First-principles data

| Compound | Symmetry | System | Theory | Remark | Result |
|---|---|---|---|---|---|
| the gas-phase reaction InMe2(iBu) → InMe2 + iBu | - | - | a collision-limit estimate on PBE0-D3(BJ) | not checked against measurements | log10 of an upper bound on the high-pressure rate constant in s⁻¹ (200 °C) -6.8; log10 of an upper bound on the high-pressure rate constant in s⁻¹ (300 °C) -2.1; log10 of an upper bound on the high-pressure rate constant in s⁻¹ (400 °C) 1.2 |
| the gas-phase dissociation GaMe(vinyl) → Ga(vinyl) + CH3 | - | - | PBE0-D3(BJ)//ωB97X-D3(BJ) | not checked against measurements | bond dissociation energy at 0 K 1.43 eV |
| gas-phase dissociative electron attachment e⁻ + BMe2(OH2) → BMe2⁻ + H2O | - | - | CCSD(T)//ωB97X-D3(BJ) | not checked against measurements | thermochemical threshold energy at 0 K 0.02 eV |
| gas-phase reaction SiH3OH → SiH2OH + H | - | - | r²SCAN+rVV10//PBE0-D3(BJ) | not checked against measurements | reaction enthalpy at 298 K 367.5 kJ/mol |
| iron-doped ZrO2, antipolar orthorhombic phase (Pbca), 12.5% of cation sites doped, 3.12% of oxygen sites vacant as compensation | - | zero pressure, one Zr28Fe4O62 SQS | PBEsol | not checked against measurements | theoretical band gap (counting any defect levels) 0.86 eV |
| Cl-adsorbed Si(100) (θ = 3.4 Cl/nm², clean starting surface: p(2×2), buckled dimers) | - | in-plane supercell area: 1.18 nm2 | r²SCAN+rVV10 | from a provisional projection | mean ICOHP of the intact back bonds to Si before the modification (surface Si bonded to 1 Cl of the added atoms) -5.59 eV; mean ICOHP of the intact back bonds to Si after the modification (surface Si bonded to 1 Cl of the added atoms) -5.29 eV |
| a-In–Ga–Zn–O with cation ratio In:Ga:Zn = 5:1:6 | - | O atom (bonded to 4 Zn; 3.14 Å from the defect) at interstitial H (charge +1; as a hydroxyl; nearest metals Zn at 2.4 Å, Zn at 2.4 Å, In at 2.5 Å, Zn at 2.8 Å and In at 2.9 Å) | r2SCAN | such values missed their lab check; a learned potential made the glass; the sign means little, as η is near 1 | quadrupole coupling C_Q of ¹⁷O 2.28 MHz; field-gradient asymmetry η 0.92 |
| amorphous In-Ga oxide (In:Ga = 3:1) | - | O atom (bonded to 3 In and 1 Ga; 3.37 Å from the defect) at interstitial H (charge -1; as H on metal; nearest metals In at 1.8 Å, In at 2.0 Å, Ga at 2.8 Å, In at 3.0 Å and Ga at 3.7 Å) | LAK on r²SCAN geometries | such values missed their lab check; a learned potential made the glass; usually not the lowest form at this charge | quadrupole coupling C_Q of ¹⁷O 2.36 MHz |
| tetragonal MoSi2 | I4/mmm | C11b phase, pure shear stress on the (010) plane in the [100] direction | r2SCAN | this method missed its lab check; in r2SCAN an instability sets in before the peak | ideal shear strength (first peak of the true stress) 35.2 GPa; ratio of the ideal strength to the shear modulus 0.173 |
| aqueous-phase oxidation of Si(SiH3)F2-SiH3 (a model cluster for silicon) by HO2⁻ at the Si-Si bond | - | stepwise oxidative pathway, 1 M etchant, 3 added explicit waters | PBE0-D3(BJ)/SMD//B3LYP-D4 | this method missed its lab check | Gibbs energy of the reactant complex relative to the separated reactants (25 °C) 27.8 kJ/mol; Gibbs energy of the first intermediate relative to the separated reactants (adduct, 25 °C) 13.2 kJ/mol; Gibbs energy of the second transition state relative to the separated reactants (Si-O forms and Si-O breaks, 25 °C) 15.8 kJ/mol; Gibbs energy of the second intermediate relative to the separated reactants (with the bond whole, 25 °C) 11.5 kJ/mol; Gibbs energy of the third transition state relative to the separated reactants (Si-O forms and Si-O breaks, 25 °C) 24.4 kJ/mol; Gibbs energy of the third intermediate relative to the separated reactants (adduct, 25 °C) -40.9 kJ/mol |
| cyclic surface species cyclo[C(CCH3)CCHCHCH] on the mixed aluminum/nickel-terminated NiAl(110) face | - | - | rev-vdW-DF2 | this method missed its lab check | formation energy (against CH4(g) and H2(g)) 8.10 eV |
| 2H-WS2 | - | interstitial hydrogen (H_i), 2H polytype, at the measured lattice, charge +1, D3h symmetry, local vibrational mode: the highest of 3, 2-fold degenerate | r2SCAN | - | share of the mode's kinetic energy (on the defect's H) 1 |
| decomposition of chemisorbed or physisorbed SiH2I2 to surface-bound SiH2I and I on Co/Si-terminated CoSi(100) | - | - | r²SCAN+rVV10//rev-vdW-DF2 | not checked against measurements; an adsorbate has partly split; the slab's lower magnetic state isn't used | reaction energy (each species adsorbed separately) -0.58 eV |
| a-In–Ga–Zn–O with cation ratio In:Ga:Zn = 2:2:1 | - | In atom (bonded to 6 O; 2.73 Å from the defect) at interstitial H (charge +1; as a hydroxyl; nearest metals In at 2.3 Å, Ga at 2.6 Å, In at 2.6 Å, In at 2.7 Å and Ga at 2.9 Å) | r2SCAN | not checked against measurements; a learned potential made the glass; without the cell's charged background, about 0.2 eV higher per unit of positive charge; with the core hole its sign may differ | initial-state In 1s binding-energy shift (relative to its element's mean in the defect-free film) -0.02 eV; initial-state In 1s binding-energy shift (relative to the same atom without the defect) -0.24 eV |
| gas-phase reaction Y(MeCp)3 → Y(MeCp)2 + MeCp | - | - | ωB97M-V//PBE0-D3(BJ) | not checked against measurements | bond dissociation enthalpy at 298 K 397.6 kJ/mol; Gibbs energy of reaction at 298 K and 1 bar 334 kJ/mol; Gibbs energy of reaction at 500 K and 1 bar 290 kJ/mol; Gibbs energy of reaction at 700 K and 1 bar 245 kJ/mol |
| bare Ru(0001) facet | - | reaction SiH2Cl* → SiH2* + Cl* (further dissociation; following SiH2Cl2 → SiH2Cl* + Cl*; the grafted Si is bonded to three Ru of the surface), 1.01 nm² simulation cell | rev-vdW-DF2//r²SCAN+rVV10 | not checked against measurements; a ligand had already left the adsorbed group, unlike in the equation; the starting fragment isn't quite the equation's | reaction energy -0.37 eV; reaction energy (to the product, at the best site found) -0.54 eV |
| perovskite CaHfO3 | - | (001) film at -1% biaxial strain, space group P21/m, pseudocubic axes a ≤ b | PBEsol | the same calculation in PBEsol on the r2SCAN+rVV10 structure missed its lab check | optical permittivity along a 4.46; optical permittivity along b 4.39; optical permittivity along c 4.48 |
| orthorhombic HfO2 | Pca2_1 | tantalum on the hafnium site (TaHf), lowest-energy configuration for each charge state | HSE06 | the supercell may bias an open shell's anisotropy; not checked against measurements | change in formation energy at a hydrostatic volume change of -1.5% (charge -1, Fermi level at the valence band top) 33 meV; change in formation energy at a hydrostatic volume change of +1.5% (charge -1, Fermi level at the valence band top) -23 meV; change in formation energy at -2% biaxial strain in the (001) plane (charge -1, Fermi level at the valence band top) -5 meV; change in formation energy at +2% biaxial strain in the (001) plane (charge -1, Fermi level at the valence band top) -12 meV; change in formation energy at -1% strain under uniaxial stress along [100] (charge -1, Fermi level at the valence band top) -29 meV; change in formation energy at +1% strain under uniaxial stress along [100] (charge -1, Fermi level at the valence band top) 26 meV |
| rearranged configuration of the OH-covered amorphous Al2O3 surface after exchange of 3.6 OH groups per nm² for F | - | reaction OH(surface) + 1/2 F2(g) → F(surface) + 1/2 O2(g) + 1/2 H2(g), in-plane supercell area: 1.11 nm2 | HSE06//r²SCAN+rVV10 | not checked against measurements; a rebuilt layer, which a real surface needn't reach; one patch of a glass that a learned potential made | mean reaction energy (from zero up to this coverage) -0.84 eV |
| amorphous Si3N4 with 4.3 F and 4.3 NH per nm² | - | surface F atom (bonded to Si; 0.9 Å below the surface's top heavy atom; one of 5 alike) | r²SCAN+rVV10 | one small patch, and a learned potential made the glass; the surface is metastable, as it has a lower form | bond length F-Si 1.59 Å |
| surface reaction Ir(cyclo[C(CH2)CHCHCHCH])(cod)(ads) → Ir(cod)(ads) + cyclo[C(CH2)CHCHCHCH](ads) on Ir(211) | - | cod: 1,5-cyclooctadiene | optB88-vdW//rev-vdW-DF2 | the same calculation in rev-vdW-DF2 missed its lab check | activation barrier from the adsorbed reactant 0.36 eV |
| an isolated pair of neutral Sb and Bi atoms | - | lowest electronic state found, relative to the separate atoms | scalar-relativistic Hartree-Fock | not checked against measurements | interaction energy (0.4 Å apart) 9106.0 eV; interaction energy (0.45 Å apart) 6414.5 eV; interaction energy (0.5 Å apart) 4680.2 eV; interaction energy (0.6 Å apart) 2655.1 eV; interaction energy (0.7 Å apart) 1556.3 eV; interaction energy (0.8 Å apart) 952.2 eV |
| amorphous In-Ga-Zn oxide (In:Ga:Zn = 1:4:1) | - | Ga atom (neighbours O at 1.88, 1.92, 1.93, 1.95 and 1.97 Å; nearest metal Ga at 2.93 Å; 2.12 Å from the defect) at an O vacancy (charge +2; the missing O was bonded to 3 Ga; nearest metals Ga at 1.8 Å, Ga at 2.1 Å, Ga at 2.3 Å, In at 2.8 Å and Ga at 3.3 Å) | r2SCAN | such values missed their lab check; a learned potential made the glass; includes a lasting rearrangement of the glass | quadrupole coupling C_Q of ⁷¹Ga -14.6 MHz; field-gradient asymmetry η 0.74 |
| Co (0001), bare | - | reaction Hf(NMe2)4 → C8H23HfN4* + H* (by C-H scission; Hf(NMe2)4 = tetrakis(dimethylamido)hafnium) at a full inhibitor layer of acetic acid (bound by AcOH → C2H3O2* + ½ H2; 6.8 per nm²), 1.47 nm² periodic slab model | rev-vdW-DF2//r²SCAN+rVV10 | not checked against measurements; the inhibitors move aside, over an unknown barrier | transition-state energy (relative to the separated reactants) 1.40 eV; activation barrier (from the adsorbed state) 1.96 eV |
| amorphous InGaZnO4 | - | Ga atom (bonded to 4 O; 3.89 Å from the defect) at an O vacancy holding one H (charge -1; as H on metal; the missing O was bonded to 2 Ga and 1 Zn; nearest metals In at 2.0 Å, In at 2.1 Å, In at 2.4 Å, Ga at 2.8 Å and Ga at 3.5 Å) | r2SCAN | not checked against measurements; a learned potential made the glass; it may ionize in a larger cell; metals trap two of the electrons, and in HSE06 such forms are almost never as stable as charge +1; without the cell's charged background, about 0.2 eV higher per unit of positive charge; with the core hole its sign may differ | initial-state Ga 1s binding-energy shift (relative to its element's mean in the defect-free film) 0.19 eV; initial-state Ga 1s binding-energy shift (relative to the same atom without the defect) -0.29 eV |
| zinc-blende InP | F-43m | Te on P's site, charge +1, no free-carrier scattering, 1e20 defects/cm³ | HSE06 (partly with r²SCAN force constants) + T-matrix and Boltzmann transport | the same calculation in r2SCAN missed its lab check on dopants that give free carriers; the defect's scattering is probably a little low | reduction of the lattice thermal conductivity at 300 K 61 %; added thermal resistivity at 300 K 22 m K/kW |
| rutile SnO2 | P4_2/mnm | cadmium on the tin site (CdSn), dopant-favourable growth limit, (Δμ_Cd, Δμ_Sn) = (-1.52, -3.41) eV with respect to the elements | r²SCAN with HSE06 band edges | not checked against measurements | formation energy with Fermi level at valence band top (charge 0) 4.01 eV; formation energy with Fermi level at valence band top (charge -1) 5.33 eV; formation energy with Fermi level at valence band top (charge -2) 7.12 eV; formation energy with Fermi level in mid gap 3.91 eV |
| the gas-phase dissociative ionization e⁻ + GeH2Br → GeHBr⁺ + H + 2 e⁻ | - | - | CCSD(T)//ωB97X-D3(BJ) | not checked against measurements | thermochemical threshold energy at 0 K 11.17 eV |
| interstitial metal atom, Ru, in organosilicate low-k dielectric (SiCOH) with [CH3]/[Si] = 2/3 | - | defect charge 0, energetically preferred site of each cell, arithmetic mean over cells | HSE06 on r²SCAN geometries | not checked against measurements; the glass is a bond-switching model | solution energy (against a free Ru atom) -1.37 eV |
| aqueous cleavage of the Si-O bond of SiF3-OH by OH⁻ | - | 3 additional explicit H₂O, etchant at 1 mol L⁻¹, alternative pathway (associative) rather than the lowest found | PBE0-D3(BJ)/SMD//B3LYP-D4 | this method missed its lab check | Gibbs energy barrier at 25 °C (largest rise from the reactants or any minimum reached first) 65.8 kJ/mol |
| AlN(10-10), with one NH2 on each top Al and one H on each top N | - | band of the antisymmetric C-H stretch of CH3 bonded to N (the lower in wavenumber of 2 such; one mode per cell) at the reacting site after the step N-H* + Hf(NEtMe)4 → N-Hf(NEtMe)3* + HNEtMe, 0.9 nm² cell | PBEsol | the product may have lower forms | harmonic wavenumber 2876 cm-1 |
| amorphous TiO2 surface bearing 4.1 OH groups per nm² | - | reaction BuPO3H2* → BuPO3H2 at a full inhibitor layer of butylphosphonic acid (bound by BuPO3H2 + OH* → PC4H10O3* + H2O; 3.4 per nm²), 1.46 nm² periodic slab model | transition-state theory on HSE06-D3(BJ)//r²SCAN+rVV10 | r2SCAN+rVV10 missed its lab check on layers' densities and losses; from a constrained structure, not a true saddle; one patch of a glass that a learned potential made; the loss may only thin the layer; with estimated vibrations | log10 of the net rate per site in s⁻¹, ignoring competing reactions (150 °C) -12.3; log10 of the net rate per site in s⁻¹, ignoring competing reactions (250 °C) -5.9; log10 of the net rate per site in s⁻¹, ignoring competing reactions (350 °C) -1.6; log10 of the net rate per site in s⁻¹, ignoring competing reactions (450 °C) 1.5 |